With MACE-MPA-0 (machine-learned potential), we obtain for V_N× in CHf3N2 (I4/mmm, no. 139) (pure-element reservoirs, 30-atom supercell) an E_f of 3.73 eV.

Calculations on a neutral Sb-on-As antisite (site 4 of 5) in In4Al2As5Sb (Cm) (36-atom cell, from the pure elements) with RPBE+D3 (remark: doubtful: it includes the strain energy of another functional's geometry) yield an E_f of 0.63 eV.

Calculations on V_Ir× in IrPtSi2 (Pmc2_1, no. 26) (pure-element reservoirs, 32-atom supercell) with PET-OMat-S (machine-learned potential) yield an E_f of 2.24 eV.

With GGA-PBE, we obtain for Sc_Ga× in AsGaSc2Ta2 (F222, no. 22) (pure-element reservoirs, 36-atom supercell) an E_f of 2.48 eV.